Calculated properties

crystal	symmetry	case	method	result	experiment
Co1 Fe1 Ge1 Si1 Y1	P-4m2	(1,1) superlattice	PET-OMat-S (machine-learned potential)	formation energy -0.66 eV/atom	-
O4 Sn1 W1	I41md	-	PBEsol	theoretical VBM–CBM gap 0.00 eV	O4 Sn1 W1 (β (cubic), P213): band gap = 2.7 eV (direct, approximate)